| Formula | Symmetry | Theory | Average volume per atom [Å3/atom] |
|---|---|---|---|
| Cu₂SiSe₃ | Cmc2₁ | HSEsol | 20.3 |
| Sr2FeRuO6 | C2/m | r2SCAN+U | 12.1 |
| Nb₂Rh₄ZnGa | P4/mmm | r2SCAN | 14.8 |
| BiPt₃Se₅ | R3 | r2SCAN | 22.2 |
| Na₂Li₅F₇ | P1̄ | r2SCAN+rVV10 | 9.6 |
| YFe₂Co₃ | P6/mmm | PBE | 14.2 |
| NaAsTe₂ | Cc | r2SCAN | 32.8 |
| CsLiCl2 | P4/nmm | r2SCAN0 | 28.4 |